Computed values

Formula	Space group	System	Method	Result
SrAuSb	P63/mmc	-	r2SCAN	ρ_calc 7.96 g/cc; E_compound − E_competing phases -132 meV per atom; cohesive energy Ec 3.61 eV atom⁻¹; DOS(EF) 0.03 per eV per atom
MnSiB	Cmcm	no spin	PBE	ρ_calc 5.54 g/cc; cohesive energy Ec 5.05 eV atom⁻¹; DOS(EF) 0.92 per eV per atom
KHgP	P63/mmc	-	PBE	ρ_calc 5.18 g/cc; E_compound − E_competing phases 59 meV per atom; cohesive energy Ec 1.82 eV atom⁻¹; DOS(EF) 0.03 per eV per atom
orthorhombic KCuSe	Pnma	-	PBE	ρ_calc 2.98 g/cc; E_compound − E_competing phases -13 meV per atom; cohesive energy Ec 3.04 eV atom⁻¹
orthorhombic Cs₂CoO₃	Cmcm	-	r²SCAN+U	ρ_calc 5.43 g/cc
hexagonal YCo₃B₂	P6/mmm	-	r2SCAN	ρ_calc 7.42 g/cc; E_compound − E_competing phases 34 meV per atom; cohesive energy Ec 5.52 eV atom⁻¹; DOS(EF) 0.32 per eV per atom
RbTcCl5	C2/c	-	r²SCAN+rVV10	ρ_calc 3.08 g/cc; cohesive energy Ec 3.44 eV atom⁻¹
hexagonal Zr₃GeB₄	P6̄m2	-	PBE	ρ_calc 6.41 g/cc; E_compound − E_competing phases 52 meV per atom; cohesive energy Ec 6.83 eV atom⁻¹; DOS(EF) 0.22 per eV per atom